Simulation summary

At the DFT (PBE) level, Sr2Ca2Fe4Ge3 [Cmcm] shows a net magnetic moment μ of 0.65 μ_B/atom.
According to RPBE, Ba₃Mn₂O₈ [R-3m, rhombohedral] has a net magnetic moment μ of 0.31 μ_B/atom.
According to r2SCAN meta-GGA, Cr₂Fe₂O₇ [C2/m, monoclinic] has a net magnetic moment μ of 1.27 μ_B/atom.
According to revPBE, half-Heusler IrMnSb [F-43m, cubic] (-2.4% uniaxial deformation along [001]) has a net magnetic moment μ of 1.02 μ_B/atom. In the lab, unstrained IrMnSb (C1_b half-Heusler, F-43m) shows a saturation moment per atom of 1.27 μB.
According to DFT (PBE), cubic Mn3Ga [Fm-3m] has a net magnetic moment μ of 0.01 μ_B/atom. As measured, Mn3Ga (cubic D0_3, Fm-3m) has a saturation moment per atom of 0.133 μB (film, 300 K, on V-buffered MgO, possible atomic disorder).
At the DFT (PBEsol) level, AgCo [R-3m, rhombohedral] shows a net magnetic moment μ of 0.84 μ_B/atom.
According to PBE+rVV10L, a sheet of Ga₂MnS₄ has a net magnetic moment μ of 0.63 μ_B/atom.
At the PBE+D3(BJ) level, NbReS2Se2 [P3m1] shows a net magnetic moment μ of 0.03 μ_B/atom.